First-principles data

| Formula | Symmetry | Case | Theory | Remark | Bulk modulus K [GPa] |
|---|---|---|---|---|---|
| Ag3SeH | Pm-3m | - | PET-MAD-S 1.6 (machine-learned potential) | - | 84 |
| 1T-SnSe2 | P-3m1 | - | HSE06+D3(BJ) | - | 41 |
| TlHF2 | P6_3/mmc | - | Hartree-Fock | - | 15 |
| Fe2CoNi3 | P2/m | - | PET-OMat-S (machine-learned potential) | - | 178 |
| Mg2SnTe4 | I-42m | - | HSE | - | 20 |
| Fe5Ga | P4/mmm | on the lattice of Fe5Si | GGA-PBEsol | doubtful: it relaxed to a cell whose proportions differ from the given one's by over 8% | 219 |
| Hf2Cu2AlSiAs2 | P-4m2 | - | r²SCAN | - | 129 |
| Ru4FeAl3 | P4/mmm | - | PET-OMat-S (machine-learned potential) | - | 214 |
| Sr2LaTaO6 | R-3 | - | HSE | - | 131 |
| Hf3V3GeSi2 | P-62m | - | GGA-PBEsol | - | 170 |
| LiNiC2O6 | R-3 | - | PET-OMat-S (machine-learned potential) | - | 57 |
| Ag4Al | R-3m | on the lattice of Ag4Sn | GGA-PBEsol | - | 57 |
| VFePdNi | P2/m | - | r²SCAN | doubtful | 161 |
| ZnCu4In | F-43m | - | PET-OMat-S (machine-learned potential) | - | 103 |
| IrZrTe4 | P2/m | - | rVV10 | - | 32 |
| SrCdSCl2 | P2/m | - | rVV10 | - | 28 |